| formula | system | method | remark | result |
|---|---|---|---|---|
| vacuum-separated ZrO$_{2}$ (-101) slab containing 8 cation layers and constructed from the monoclinic structure (space group P21/c) | 2 H$_{2}$O(ads) per side per cell, cell area 35 Å² | PBEsol on r2SCAN+rVV10 geometries | not checked against measurements; sensitive to the arrangement of H | vacuum-level difference ΔE$_{vac}$ between the two sides (absolute value) 0.00 eV |
| freestanding Hf$_{0.5}$Zr$_{0.5}$O$_{2}$ membrane with (100) faces and 6 cation layers, derived from the antipolar orthorhombic Pbca polymorph | 4 H$_{2}$O adsorbed on each side of the slab per 27 Å² cell, Hf and Zr on alternating planes, indexed to a 10.0 × 5.2 × 5.1 Å bulk cell | r2SCAN+rVV10 | not checked against measurements; some molecules are loosely bound and turn easily; sensitive to the arrangement of H | vacuum-level difference ΔE$_{vac}$ between the two sides (absolute value) 0.01 eV; ionisation energy change ΔIE from the bare film (bulk band-edge reference, two-face average) 0.10 eV |
| cubic-derived (Fm-3m) HfO$_{2}$ (111) film with 5 layers of metal ions and vacuum on both sides | 2 H$_{2}$O(ads) per side per cell, cell area 44 Å² | LDA on r2SCAN+rVV10 geometries | not checked against measurements; the film left that phase as it relaxed, and what it became depends on the search; sensitive to the arrangement of H | vacuum-level difference ΔE$_{vac}$ between the two sides (absolute value) 0.00 eV |